Simulation summary

[r2SCAN meta-GGA] Zn7S6Se in No. 8, neutral sulfur vacancy (site 5 of 6), 28-atom host supercell, chemical potentials taken from the elemental phases: ΔEf = 4.11 eV
[DFT (PBEsol)] Cd3SeTe2 in No. 9, (010) slab, 13.5 Å thick film: surface formation energy = 0.30 J/m²
[r2SCAN+SOC] ZrTi2Nb6 in No. 12: D(E) averaged from about 0.2 eV below to about 0.2 eV above EF = 1.555 states/eV per atom
[MACE-MPA-0+D3(BJ) (machine-learned potential)] Hf3Zr2S2Se8 in Cm, sheet, 1 layer: cleavage energy = 0.44 J/m²
[HSE06 hybrid DFT] Sc3RuPt2 in No. 123, (110) slab, 9.3 Å thick film (remark: doubtful): D(E) averaged from about 0.2 eV below to about 0.2 eV above EF = 0.383 states/eV per atom
[r2SCAN meta-GGA] Ag3Cu in No. 123, (110) slab, 8.0 Å thick film: surface formation energy = 1.10 J/m²
[r2SCAN meta-GGA] In2ZrF6 in C2/m, (010) surface, 15.5 Å film: calculated band gap Eg = 3.00 eV
[r2SCAN+D3(BJ)-ATM] Zr3InN2 in No. 194, neutral zirconium-on-indium antisite, 36-atom host supercell, chemical potentials taken from the elemental phases: ΔEf = 0.66 eV
[HSE06 hybrid DFT] NiCuTe in F-43m, neutral Ni interstitial, 24-atom cell: D(E) averaged from about 0.4 eV below to about 0.4 eV above EF = 0.383 states/eV per atom
[r2SCAN meta-GGA] La2Rh3AuSb4 in No. 21, zirconium-on-lanthanum substitution, site fraction 1/6: cell parameter a = 6.521 Å, lattice constant b = 6.526 Å, unit-cell parameter c = 10.53 Å, average distance from the dopant site to its 18 nearest neighbors = 3.563 Å, relative variation of the volume per atom = -0.049 %
[r2SCAN meta-GGA] tau-MnAl in P4/mmm, Fe substituting for Al, 1 in 16: cell parameter a = 2.725 Å, unit-cell parameter c = 3.600 Å, average distance from the dopant site to its 12 nearest neighbors = 2.639 Å, relative variation of the volume per atom = -0.277 %
[DFT (PBEsol)] Mn2Pd9Ag in No. 123, neutral manganese-on-silver antisite, 48-atom host supercell, chemical potentials taken from the elemental phases: ΔEf = -0.51 eV
[r2SCAN+SOC] Ge7Si4C3 in R3m: D(E) averaged from about 0.4 eV below to about 0.4 eV above EF = 0.072 states/eV per atom
[r2SCAN0] K4ZnSb2 in R-3m, Ag substituting for Zn, 1 in 4 (remark: doubtful: differences from other cells or methods may come from unequal k-meshes, smearings or other settings): calculated width of the largest electronic gap close to EF = 1.164 eV, calculated highest occupied to lowest unoccupied eigenvalue gap = 1.164 eV
[r2SCAN meta-GGA] Rb2TeO2F4, (110) film, about 10 Å thick ({10-10} on the underlying hexagonal axes), with K for the outermost Rb: IP = 6.41 eV
[PET-OMat-S (machine-learned potential)] Cr3Rh4 in No. 139: E_form = -0.04 eV atom⁻¹
[HSE06 hybrid DFT] ZrPd14Bi in P4/mmm, neutral Pd vacancy (site 5 of 5), 32-atom cell: D(E) averaged from about 0.4 eV below to about 0.4 eV above EF = 0.567 states/eV per atom
[HISS] Pd8Cd5Au3Bi2 in Cm: D(E) averaged from about 0.4 eV below to about 0.4 eV above EF = 0.281 states/eV per atom
[DFT (PBEsol)] Ac4O4Br3Cl in No. 107: E_form = -3.14 eV atom⁻¹
[DD-r2SCANH] PdGeS2Se in No. 12: calculated width of the largest electronic gap close to EF = 2.086 eV, calculated highest occupied to lowest unoccupied eigenvalue gap = 2.086 eV
[HSE06 hybrid DFT] Ag6TeO8 in No. 148: D(E) averaged from about 0.4 eV below to about 0.4 eV above EF = 0.316 states/eV per atom
[BEEF-vdW] Cu2PSe4 in No. 121, tellurium-on-selenium substitution, site fraction 1/20: D(E) averaged from about 0.4 eV below to about 0.4 eV above EF = 0.640 states/eV per atom
[r2SCAN meta-GGA] Ba2CaCr2O6 in No. 139, neutral chromium vacancy, 44-atom host supercell, chemical potentials taken from the elemental phases: ΔEf = 3.15 eV
[HSE03] LaNi2SbC in Cmcm: D(E) averaged from about 0.4 eV below to about 0.4 eV above EF = 0.561 states/eV per atom